First-principles data

When a freestanding sheet of InSnSe₃ is calculated with HISS, the E_vac − E_CBM is 4.61 eV. We ran GGA-PBEsol on the Sr₂Cu₂ZnO₂S₂ (100) surface (I4/mmm) (film thickness 6.0 Å) and found that its E_vac − E_CBM is 3.40 eV. When a neutral Zr vacancy in a sheet of ordered Hf₀.₅Zr₀.₅S₂ (supercell of 24 atoms) is calculated with MS0, the E_vac − E_CBM is 5.07 eV. We ran HSE on the (110) surface of CaC4O4 (I41/amd) (4.9 Å film) and found that its E_vac − E_CBM is 2.59 eV. When the GaAl₂As₂Sb (010) surface (Imm2) (film thickness 18.5 Å) is calculated with HSE, the E_vac − E_CBM is 3.93 eV. When the AgSbS₂ (100) surface (Pnma) (film thickness 9.3 Å) is calculated with HSE, the E_vac − E_CBM is 4.51 eV. When the ordered Sc₂S₂.₅Se₀.₅ (010) surface (C2/m) (film thickness 7.4 Å) is calculated with GGA-PBEsol, the E_vac − E_CBM is 4.59 eV. We ran WC on the YWN₃ (001) surface (Cmcm) (film thickness 12.0 Å) and found that its E_vac − E_CBM is 4.73 eV. When the (110) surface of ScMoO4F (C2/m) (10.5 Å film) is calculated with r²SCAN, the E_vac − E_CBM is 4.97 eV. When O substituting for Br in a sheet of RhTeBr (site fraction 1/12) is calculated with r²SCAN, the E_vac − E_CBM is 4.90 eV. We ran DFT-LDA on the SrVO₃ (010) surface (P2₁/m) (film thickness 4.0 Å) and found that its E_vac − E_CBM is 2.13 eV. When a (110)-oriented film of MgSbSe₂Br (with a thickness of about 11 Å, orientation given in the ordered crystal's own axes) is calculated with DFT-LDA, the E_vac − E_CBM is 4.41 eV. When a (112̄0)-oriented film of KIrF₆ (roughly 8 angstroms thick, using the ordered phase's crystallographic axes, outermost fluorine atoms replaced by bromine) is calculated with HISS (remark: doubtful: the cells may be in different spin or electronic states, so their differences needn't come from the stated change), the E_vac − E_CBM is 5.89 eV. We ran DFT-LDA on the Hg₂SiS₄ (101) surface (I4̄2m) (film thickness 10.1 Å) and found that its E_vac − E_CBM is 4.75 eV. We ran rVV10 on a freestanding sheet of Pd₂S₃ (Pmmn) (2-layer-thick film) and found that its E_vac − E_CBM is 4.90 eV. We ran r²SCAN+D3(BJ)-ATM on the K₆O₂Se (112̄0) surface (P3̄1m) (film thickness 3.4 Å) and found that its E_vac − E_CBM is 1.21 eV. We ran r²SCAN on the K₂Ti₂O₅ (010) surface (C2/m) (film thickness 7.5 Å) and found that its E_vac − E_CBM is 1.70 eV. We ran AM05 on the orthorhombic inverse perovskite Sr₃SiO (001) surface (film thickness 3.5 Å) and found that its E_vac − E_CBM is 1.00 eV. We ran MS-PBEl on a freestanding sheet of AuPS₂ (Pm) (thickness 1 layer) (remark: doubtful) and found that its E_vac − E_CBM is 3.67 eV. When the (110) surface of Ga2GeSe (I-42d) (6.1 Å film) is calculated with HISS, the E_vac − E_CBM is 4.45 eV. We ran GGA-PBEsol on the Ga₄AlN₃P₂ (100) surface (C2) (film thickness 11.5 Å) and found that its E_vac − E_CBM is 4.84 eV. We ran HISS on the Hg₃S₂Se (010) surface (Cc) (film thickness 12.7 Å) and found that its E_vac − E_CBM is 4.83 eV. When the scheelite YNbO₄ (001) surface (film thickness 8.2 Å) is calculated with r²SCAN+D3(BJ), the E_vac − E_CBM is 3.37 eV. When a freestanding sheet of Zr₂TiS₄Se₂ (Cm) (2-layer-thick film) is calculated with DFT-LDA (remark: doubtful), the E_vac − E_CBM is 5.68 eV. When a sheet of HfSnPtSe6 (R3) (3 layers) is calculated with r²SCAN+D3(BJ), the E_vac − E_CBM is 4.89 eV. We ran HSE on the LiRuO₃ (001) surface (Pnma) (film thickness 7.5 Å) (remark: doubtful) and found that its E_vac − E_CBM is 5.63 eV. When the KRhSe₂ (101̄0) surface (P3̄m1) (film thickness 9.9 Å) is calculated with r²SCAN+rVV10, the E_vac − E_CBM is 3.80 eV. We ran HSE on the BaAgI₃ (001) surface (C2/m) (film thickness 5.1 Å) and found that its E_vac − E_CBM is 2.50 eV. When the Bi₂Se₃ (100) surface (P2₁/m) (film thickness 21.7 Å) is calculated with GGA-PBEsol, the E_vac − E_CBM is 4.63 eV. We ran HSE on the Li₂O (001) surface (P4₂/mnm) (film thickness 13.8 Å) and found that its E_vac − E_CBM is 1.36 eV. We ran GGA-PBEsol on the (100) surface of LaBiO2Te (I4mm) (4.0 Å film) and found that its E_vac − E_CBM is 2.93 eV. We ran HSE on the (100) surface of ZnTa2O6 (Imm2) (11.3 Å film) and found that its E_vac − E_CBM is 2.69 eV.